DFT results

compound, space group, functional, result
AgMnO4, P21/c, GW (G0W0 from r2SCAN), calculated smallest direct gap 1.39 eV; quasiparticle renormalization factor Z at the VBM 0.65; renormalisation factor Z at the conduction-band minimum 0.63; calculated band gap in the presence of spin-orbit coupling 1.38 eV; calculated SOC-corrected minimum direct gap 1.38 eV
Au3Ir2Zr3, No. 189, r2SCAN meta-GGA, unscreened intraband plasma energy 3.58 eV; lowest principal unscreened plasma frequency 3.50 eV; energy of the lowest plasmon mode 12.86 eV; negative of the ratio of the real to the imaginary part of the permittivity at 633 nm 0.02; absorptance averaged over the solar spectrum in the opaque limit 42 %; visible light transmission (VLT) through a 10 nm film 28 %
PdBaP, No. 14, r2SCAN+rVV10, Vzz(Ba) -4.63 ×10²¹ V/m²; Ba quadrupolar asymmetry parameter ηQ 0.38; magnitude of e²qQ/h at the Ba site 26.4 MHz; highest zero-field quadrupole resonance frequency of the Ba nuclei 13.5 MHz; Vzz(P) 3.78 ×10²¹ V/m²; P quadrupolar asymmetry parameter ηQ 0.83
LaSbO4, No. 15, r2SCAN meta-GGA, electron DOS effective mass 0.48 m_0; 300 K effective density of conduction-band states NC 8.3e+18 cm⁻³; energy of the next conduction band above the lowest one 0.94 eV; mh 3.0 m_0; mh* (DOS) 6.1 m_0; VB effective density of states at 300 K 3.7e+20 cm⁻³
SrMg8Ir4, I4/mmm, r2SCAN meta-GGA, mean atoms-in-molecules (AIM) basin volume for Sr 18.9 Å^3; mean atoms-in-molecules (AIM) basin volume for Mg 7.6 Å^3; mean atoms-in-molecules (AIM) basin volume for Ir 40.8 Å^3
Ga6Ir5Ni, No. 10, r2SCAN meta-GGA, V/N 13.6 Å3/atom
AgRhZr4, No. 123, r2SCAN meta-GGA, elastic stiffness constant C11 181 GPa; elastic stiffness constant C12 96.6 GPa; elastic stiffness constant C13 97.8 GPa; elastic stiffness constant C33 156 GPa; elastic stiffness constant C44 62.5 GPa; elastic stiffness constant C66 42.4 GPa
HfNi2Sb, No. 194, r2SCAN meta-GGA, density of states at the Fermi energy 0.66 per eV per atom
Pu2PaLi3Se6, No. 12, r2SCAN meta-GGA, absolute value of the spin moment μS at the Pa site (SOC included) 1.00 μB; absolute value of the spin moment μS at the Pu site (SOC included) 4.87 μB; net spin magnetic moment including spin–orbit interaction 11.61 μB per formula unit
CoZrHf3, No. 65, r2SCAN meta-GGA, Im ε_inter at ħω = 0.5 eV 72; Im ε_inter at ħω = 0.75 eV 49; Im ε_inter at ħω = 1 eV 39; Im ε_inter at ħω = 1.25 eV 31; Im ε_inter at ħω = 1.5 eV 26; Im ε_inter at ħω = 2 eV 23
Pd9Al2Te, P4/mmm, r2SCAN meta-GGA, shear modulus G 46.1 GPa; elastic modulus (E) 127 GPa; Poisson's ratio σ 0.37; theoretical density 10.4 g/cm³; bulk modulus 168 GPa; universal anisotropy index A^U 0.88
ScBa2TeO6, No. 225, r2SCAN meta-GGA, lightness (L*) 39; redness (a*) -1; b* (CIELAB color) -8; C* value in CIELAB color space 8
Ga2SrTe2Se2, No. 66, r2SCAN+rVV10, formation energy per atom -1.03 eV/atom
C10H22PPt, No. 2, r2SCAN+rVV10, formation energy per atom -0.15 eV/atom
Al3Ga4Ag2, No. 2, r2SCAN meta-GGA, formation energy per atom 0.11 eV/atom
FeV3P6O24, No. 146, r2SCAN+U, P–O nearest-neighbor distance 1.50 Å; V–O nearest-neighbor distance 1.81 Å; Fe–O nearest-neighbor distance 1.98 Å